First-principles data

With HSE06, we obtain for tetragonal Fe2NiSn (P4/mmm) a bulk modulus of 131 GPa. Calculations on rhombohedral Ga5Al2As4Bi3 (R3m) with PET-OMAD-S (machine-learned potential) yield a bulk modulus of 50 GPa. With SevenNet-l3i5 (machine-learned potential), we obtain for tetragonal La3Mg4Tb (P4/mmm) a bulk modulus of 37 GPa. With PBEsol, we obtain for trigonal NaLiV2S4 (P-3m1) a bulk modulus of 85 GPa. Calculations on cubic Cu7Ag (Fm-3m) (on the lattice of Pd7Ag) with PET-OMAD-S (machine-learned potential) yield a bulk modulus of 48 GPa. With r2SCAN, we obtain for tetragonal K2ScH5 (P4/mmm) (on the lattice of K2AlH5) a bulk modulus of 35 GPa. Calculations on monoclinic Ga2Si2O7 (C2/m) with PBEsol yield a bulk modulus of 185 GPa. Calculations on Pd4In3 (I4/mmm) with MACE-MPA-0 (machine-learned potential) yield a bulk modulus of 89 GPa. With SevenNet-0 (machine-learned potential), we obtain for Y2ScNi9 (R-3m) a bulk modulus of 143 GPa. Calculations on hexagonal NbIr2 (P6/mmm) with r2SCAN yield a bulk modulus of 295 GPa. Calculations on Sr3TiFe2O9 (P4/mmm) with PET-OMat-S (machine-learned potential) yield a bulk modulus of 137 GPa. With SevenNet-0 (machine-learned potential), we obtain for trigonal TiV3In2C2 (P3m1) a bulk modulus of 142 GPa. With PET-OMat-S (machine-learned potential), we obtain for tetragonal CsRbCa2As2 (P4mm) a bulk modulus of 20 GPa. Calculations on tetragonal Ru5InAl4 (P4/mmm) with PBEsol yield a bulk modulus of 211 GPa. With HSE06, we obtain for tetragonal Mg2ZrNi4Ge (P4/mmm) a bulk modulus of 129 GPa. With r2SCAN, we obtain for rhombohedral KZrS2 (R-3m) a bulk modulus of 61 GPa.